r2SCAN + harmonic transition-state theory gives I migration by the interstitial mechanism in TiAl3 (space group I4/mmm) (at rest I takes a site of Al and pushes that atom out, in the slowest direction, nearly isotropic) (remark: not checked against measurements; the lowest interstitial has a host atom off its site, which may take a high barrier to reach; a lower, broken-up form of the interstitial isn't counted; the small cell strains the saddle, raising its energy; one saddle of the network is mostly a move of host atoms, with an assumed prefactor; a lower path may have been missed; most of the impurity would be trapped at vacancies, so a measured diffusivity would be lower; reaching this path from the most stable site may cost more) a log10 of the diffusivity in m²/s (100 °C) of -38.8, a log10 of the diffusivity in m²/s (400 °C) of -24.5, a log10 of the diffusivity in m²/s (800 °C) of -17.9, an activation energy of diffusion (Arrhenius slope at 400 °C) of 2.37 eV and a log10 of the diffusion prefactor D0 in m²/s (400 °C) of -6.7.
HSE06 on r2SCAN geometries predicts that an O atom (bonded to 4 Ga; 2.57 Å from the defect) at interstitial H (charge -1; as H on metal; nearest metals Ga at 1.7 Å, Ga at 1.8 Å, Zn at 2.7 Å, Zn at 3.0 Å and Ga at 3.1 Å) in amorphous Ga-Zn-O with Ga:Zn = 2:1 (remark: such values missed their lab check; a learned potential made the glass; usually not the lowest form at this charge) has a quadrupole coupling C_Q of ¹⁷O of 3.14 MHz.
transition-state theory on HSE06-D3(BJ)//r2SCAN+rVV10 predicts that the ligand transfer F* + SiHCl(CH3)2 → Cl* + SiHF(CH3)2, which hands Cl to a top Y atom (originally bonded to 3 O and 3 F) on F-terminated bixbyite Y$_2$O$_3$(111) (3.1 F nm⁻²) (surface area of 1.94 nm² per cell) (remark: r2SCAN+rVV10 missed its lab check on barriers) has a log10 of the rate of crossing the barrier in s⁻¹ (from the gas at 1 Torr, per free site, 150 °C) of -3.1, a log10 of the rate of crossing the barrier in s⁻¹ (from the gas at 1 Torr, per free site, 250 °C) of -2.4 and a log10 of the rate of crossing the barrier in s⁻¹ (from the gas at 1 Torr, per free site, 350 °C) of -1.9.
HSE06 on r2SCAN geometries predicts that an O atom (of a hydroxyl; neighbours Ga at 1.95 Å (which has 5 O), Ga at 1.99 Å (5 O); H at 0.974 Å; 0.97 Å from the defect) at interstitial H (charge +1; as a hydroxyl; nearest metals Ga at 2.5 Å, Ga at 2.5 Å, Ga at 3.3 Å, Zn at 3.4 Å and Ga at 3.5 Å) in amorphous In-Ga-Zn-O (In:Ga:Zn = 1:3:2) (remark: such values missed their lab check; a learned potential made the glass) has a quadrupole coupling C_Q of ¹⁷O of 8.66 MHz and a field-gradient asymmetry η of 0.56.
HSE06 on r2SCAN geometries predicts that substitutionally Ta-doped MgZnO$_2$ (Pmc21, 6.25% of Zn sites, 1.3×10²¹ cm⁻³) (ordered alloy, periodic neutral dopants, undoped r2SCAN lattice parameters, site sym. m, w/o SOC) (remark: not checked against measurements; another form is close in energy, and other methods may prefer it; its carriers are neither clearly free nor bound) has a shift of the valence band edge on doping (aligned at the host's cores) of -0.060 eV, a spectral weight kept by the valence band edge of 79 % and a share of the valence band edge on Ta of 0.1 %.
DD-PBE0 on HSE06 geometries gives F on O's site next to Ti on Hf's site in HfZrO4 (space group Pc) (polar orthorhombic phase, Hf and Zr in alternate (001) planes, charge 0, spin 1/2, on the O site with 2 Hf and 1 Zr at a mean 2.11 Å, about C1 symmetry, nucleus: Zr with 7 O at 2.04 to 2.25 Å, 3.35 Å from the atom with the most spin) (remark: hardly checked against measurements for such a metal; the isotropic part lacks core polarization) an axial ⁹¹Zr hyperfine coupling b (A∥ = a + 2b) of 0.29 MHz.
HSE06 on r2SCAN+rVV10 geometries gives AlN (wurtzite), Ca content 16.7% and Ti content 16.7% of cation sites ((0001) film biaxially strained by +2%, one Al$_{32}$Ca$_8$Ti$_8$N$_{48}$ SQS, P reversal in 48 f.u., lowest path found, path unconstrained) a calculated band gap (at the transition state) of 2.61 eV.
r2SCAN gives a Zn atom (with a share of the trapped electrons; neighbours O at 1.98, 1.99 and 2.04 Å; nearest metal In at 2.57 Å; 1.54 Å from the defect) at an O vacancy (charge 0; the missing O was bonded to 2 In and 2 Zn; nearest metals Zn at 1.5 Å, In at 1.9 Å, In at 2.3 Å, Zn at 2.3 Å and Zn at 3.5 Å) in amorphous In-Ga-Zn-O (In:Ga:Zn = 3:1:1) (remark: such values missed their lab check; a learned potential made the glass; it may ionize in a larger cell) a quadrupole coupling C_Q of ⁶⁷Zn of -11.0 MHz and a field-gradient asymmetry η of 0.49.
HSE06 gives an As-on-Si substitution neighboring a P-on-C substitution in 4H-SiC (on a hexagonal C lattice site and a quasi-cubic Si lattice site, total spin moment 1 μB in the +1 charge state and 0 μB in the 0 charge state) (remark: one charge is never the lowest (negative U); the same atoms are lower as another defect; such values missed their lab check) an emission width at 0 K (hole capture at charge 0) of 0.41 eV.
r2SCAN predicts that an O atom (neighbours Ga at 1.84 Å (which has 4 O), Zn at 1.92 Å (4 O), Zn at 1.92 Å (4 O)) in amorphous Ga-Zn-O with Ga:Zn = 1:2 (quenched, defect-free, sample ID 6) (remark: not checked against measurements; a learned potential made the glass) has an initial-state O 1s binding-energy shift (relative to its element's mean in the defect-free film) of -0.41 eV.
HSE06 predicts that ZrO$_2$:(Zn,Mo) in the polar Pca2₁ phase, on 6.25% and 6.25% of cation sites respectively (zero pressure, one Zr$_{28}$Zn$_2$Mo$_2$O$_{64}$ SQS) (remark: not checked against measurements) has a Hill bulk modulus of 154 GPa and a Hill shear modulus of 83 GPa.
rev-vdW-DF2 predicts that the band of the rock of CH3 bonded to N (the 3rd highest in wavenumber of 3 such; 2 modes per cell) at the reacting site after the step O-H* + Mo(NtBu)2(NMe2)2 → O-Mo(NtBu)2(NMe2)* + HNMe2 on α-cristobalite SiO2(101) with 4.9 single silanols per nm² (1.6 nm² cell) (remark: not checked against measurements; the product may have lower forms) has an infrared intensity (per cell, field normal to the surface) of 150 km/mol.
r2SCAN+rVV10 on rev-vdW-DF2 geometries predicts that an ordered monolayer of the phosphonic acid C8H19O3P (R-PO(OH)2 → RPO3H* + H*, R = octyl, H* on a surface anion) on bare tetragonal SrTiO3(001), TiO2-ended (4.95 molecules per nm², 3 per cell) (remark: this kind of calculation missed its lab check; such changes were mostly too negative; a proton has passed between the heads, so the equation gives their average form) has a change in work function on coating (the step in the vacuum level, with no band bending) of -0.64 eV.
LAK on r2SCAN geometries gives an O atom (bonded to 1 In and 2 Ga; 2.94 Å from the defect) at an O vacancy holding two H (charge +2; as one H on metal and a hydroxyl; the missing O was bonded to 1 Ga and 2 Zn; nearest metals Ga at 1.9 Å, Zn at 2.0 Å, Zn at 2.5 Å, Ga at 3.3 Å and Zn at 3.4 Å) in amorphous In-Ga-Zn-O (In:Ga:Zn = 1:1:2) (remark: such values missed their lab check; a learned potential made the glass) a quadrupole coupling C_Q of ¹⁷O of 5.76 MHz.
TASK on r2SCAN+rVV10 geometries gives 2H-MoS2 (P63/mmc) with Zr on 12.5% of the Mo sites (2.3×10²¹ cm⁻³) (bulk layered crystal, periodic array of neutral dopants, at the undoped r2SCAN+rVV10 lattice, no spin-orbit coupling) (remark: the same calculation in HSE06 missed its lab check) an optical effective mass (undoped host with as many holes in rigid bands) of 1.06 m_e and a unscreened plasma energy (undoped host with as many holes in rigid bands) of 2.45 eV.
r2SCAN on HSE06 geometries predicts that Ga on Sn's site next to Ta on Sn's site in rutile SnO2 (space group P42/mnm) (charge +1, spin 1/2, about Cs symmetry, nucleus: Sn with 6 O at 2.03 to 2.21 Å, 2.21 Å from the atom with the most spin) (remark: the isotropic part lacks core polarization) has an isotropic ¹¹⁹Sn hyperfine coupling a of 114 MHz and an axial ¹¹⁹Sn hyperfine coupling b (A∥ = a + 2b) of 5.60 MHz.
HSE06-D3(BJ)//r2SCAN+rVV10 predicts that the reaction Ge-H* + ZrCp(NMe2)3 → Ge-Zr(C5H5)(NMe2)2* + HNMe2 (ligand exchange on a hydrogen-ended surface) on Ge(100)-(2×1):H, one H per surface dimer atom (A = 1.28 nm² per surface cell) (remark: not checked against measurements) has an adsorption energy before reaction (negative if bound) of -0.83 eV, a reaction energy (from the separated reactants to the separated products) of -0.94 eV, a reaction energy (from the separated reactants to the adsorbed products, before desorption) of -1.38 eV and a desorption energy of the gaseous product of 0.44 eV.
ωB97M-V//ωB97X-D3(BJ) gives the gas-phase dissociative ionization e⁻ + Pd(NH2)(acac) → Pd(NH2)⁺ + acac + 2 e⁻ (acac: acetylacetonato) (remark: not checked against measurements) a thermochemical threshold energy at 0 K of 10.51 eV.
HSE06 predicts that ZrO$_2$:(Ba,Ta) in the polar Pca2₁ phase, on 6.25% and 12.5% of cation sites respectively (fully relaxed, one Zr$_{26}$Ta$_4$Ba$_2$O$_{64}$ special quasirandom structure (SQS), single-domain, x_1 along the long axis and x_3 along P, with P referenced to fluorite) (remark: not checked against measurements) has a piezoelectric constant d33 of -5.6 pm/V, a piezoelectric constant d31 of -20.8 pm/V, a piezoelectric constant d32 of -4.4 pm/V, a piezoelectric constant d15 of -12.0 pm/V, a piezoelectric constant d24 of 3.5 pm/V and a piezoelectric constant d33,f of a clamped film (along c) of -8.40 pm/V.
r2SCAN gives a free-standing 0.97 nm diameter [100] nanowire of intermetallic Mo$_3$Al (space group Pm-3n) (wire stoichiometry Al$_6$Mo$_{18}$, 24 atoms in the 1D unit cell) (remark: magnetic here, unlike the bulk, perhaps spuriously; functionals differ widely on its moments) a largest atomic magnetic moment of 0.63 μB, a lowest atomic magnetic moment (negative if opposed to the largest) of -0.12 μB and a net sum of the atomic magnetic moments (per 24-atom cell) of 2.30 μB.
r2SCAN+rVV10 gives the reaction GaCl3(g) → GaCl2* + Cl* (dissociative adsorption) at the two atoms of one dimer (bare Si and bare Si) on otherwise hydrogen-terminated Si(001) 2x1 surface (A = 2.36 nm² per surface cell) (remark: not checked against measurements) an adsorption energy before reaction (negative if bound) of -1.69 eV.
HSE06 on r2SCAN+rVV10 geometries gives Al$_{0.75}$Sc$_{0.25}$N, layered hexagonal, buckling suppressed by constraint, Zr dopant on 6.25% and compensating V$_{cation}$ on 2.08% of cation sites (on a wurtzite-phase (0001) template at -2% epitaxial strain, single quasirandom Al$_{32}$Sc$_{12}$Zr$_3$N$_{48}$ supercell) (remark: this method missed its lab check) a calculated band gap (counting any defect levels) of 2.74 eV.
PBE0-D3(BJ)/SMD//B3LYP-D4 predicts that the aqueous cleavage of the Si-N bond of Si(CH3)(NH2)2-NHSiH3 (a cluster model of SiCN) by HF2⁻ with NH4⁺ (3 further explicit waters, etchant at 1 mol/L, its parts already together, associative path) (remark: this method missed its lab check) has a Gibbs energy of the product complex relative to the separated reactants (25 °C) of -42.4 kJ/mol.
r2SCAN-D4//ωB97X-D3(BJ) gives the post-reaction complex for the gas-phase ligand metathesis VCl$_4$ + Zn(C$_2$H$_5$)$_2$ → V(C$_2$H$_5$)Cl$_3$ + Zn(C$_2$H$_5$)Cl (S = 1/2) (remark: not checked against measurements) an enthalpy at 298 K relative to the separated reactants of -88.0 kJ/mol.